DFT results

compound & space group & functional & remark & mixing energy relative to SnPb$_5$S$_3$Te$_3$ and SnPb$_5$S$_3$Se$_3$ in the Cm structure [meV per atom] \\
\hline
Pb5 S3 Se1 Sn1 Te2 & Cm & DFT (LDA) & doubtful: it includes the strain energy of another functional's geometry & -6.871 \\